At the DFT (r2SCAN) level, Ag2Ba7Pd2 (Imm2) shows a DOS(EF) of 0.75 per eV per atom. At the DFT (r2SCAN) level, Dy2AuAl6Si4 (R-3m) shows a DOS(EF) of 0.21 per eV per atom. At the DFT (r2SCAN) level, NiScZr (Cm) shows a DOS(EF) of 0.78 per eV per atom. According to r²SCAN+rVV10, BaPZn (C2/m) has a DOS(EF) of 0.14 per eV per atom. At the DFT (r2SCAN) level, As4AuSi2 (I-42m) shows a DOS(EF) of 0.42 per eV per atom. According to DFT (r2SCAN), Ga2MgNi3 (P6_3/mmc) has a DOS(EF) of 0.34 per eV per atom. According to DFT (r2SCAN), Ca8PdAg2 (C2/m) has a DOS(EF) of 0.85 per eV per atom. According to DFT (r2SCAN), Y3GeSe2 (P-3m1) has a DOS(EF) of 0.28 per eV per atom. According to DFT (r2SCAN), Co2CrOs (Cmcm) has a DOS(EF) of 0.55 per eV per atom. At the DFT (r2SCAN) level, Cu2YZn2 (I4/mmm) shows a DOS(EF) of 0.47 per eV per atom. According to DFT (r2SCAN), Ba2LaRh (P4/nmm) has a DOS(EF) of 0.64 per eV per atom. According to DFT (r2SCAN), BaLa2Ru (R3m) has a DOS(EF) of 0.44 per eV per atom. At the DFT (r2SCAN) level, Hf4InTi (C2/m) shows a DOS(EF) of 0.85 per eV per atom. At the DFT (r2SCAN) level, Cu4MoPd5 (P4/mmm) shows a DOS(EF) of 0.53 per eV per atom. According to DFT (r2SCAN), Ca2OSnSr (P4/mmm) has a DOS(EF) of 0.005 per eV per atom. According to DFT (r2SCAN), HfZrAuZn (Amm2) has a DOS(EF) of 0.83 per eV per atom.